DFT results

| Compound | Space group | Case | Functional | Remark | Result |
|---|---|---|---|---|---|
| amorphous Ga-Zn oxide (Ga:Zn = 1:1) | - | O atom (bonded to 2 Ga and 1 Zn at 1.87 to 1.92 Å), defect-free, quenched sample 7 | DFT-r2SCAN | such values missed their lab check; a learned potential made the glass | ¹⁷O NMR quadrupolar coupling parameter C_Q 4.58 MHz; quadrupole asymmetry parameter η 0.33 |
| reaction NiCp(NO)* → Ni(cyclo[CCHCHCHCH])(NO)* + H* on Al/Ni-terminated NiAl(110) precovered with 3.0 (Cp) per nm² | - | 1.64 nm² of surface per periodic cell | r²SCAN+rVV10//rev-vdW-DF2 | the same calculation in rev-vdW-DF2 missed its lab check on clean surfaces' barriers; any barrier to entering the layer is left out | transition-state energy relative to the gas-phase reactant -0.05 eV |
| bare monoclinic HfO2(-111) | - | N atom (in C2H6N; bonded to 2 C, and to Hf of the surface; N-C 1.47 Å, N-surface Hf 2.14 Å) of the adsorbed product of the step Hf(NMe2)3* → Hf(NMe2)2* + NMe2* (earlier: Hf(NMe2)4 dissociates at its bond to NMe2), coverage 0.76 per nm² | HSE06 ΔSCF on r²SCAN+rVV10 geometries | its lab check passed, but had no case like this; the product may have lower forms | N 1s core-level binding energy (CLBE, from the surface's pre-adsorption vacuum level, aligned to one measured peak) 403.03 eV |
| aluminum antimonide | F-43m | Ca on the Al site (Ca_Al) | r²SCAN+rVV10 with HSE06 band edges | spin-orbit coupling matters here, and is left out; this method missed its lab check | E(0/1-) - E_VBM 0.39 eV; E_CBM - E(0/1-) 1.37 eV |